compound; symmetry; case; method; surface formation energy [J/m^2]
intermetallic SrMgPt2Sn(100) surface; I-4m2; t_film = 8.7 Å; r²SCAN+D3(BJ)+SOC; 1.28